DD-PBE0 on HSE06 geometries predicts that Mn on Si's site in diamond cubic Si (Fd-3m) (charge -2, spin 5/2, about Td symmetry, nucleus: Si with 3 Si at 2.33 Å and 1 Mn at 2.43 Å, 2.43 Å from the atom with the most spin, mean of 4 alike) (remark: the isotropic part lacks core polarization) has a ²⁹Si isotropic hf coupling (Axx + Ayy + Azz)/3 of 15.9 MHz and a ²⁹Si dipolar hyperfine coupling T (A∥ = a_iso + 2T) of -0.67 MHz.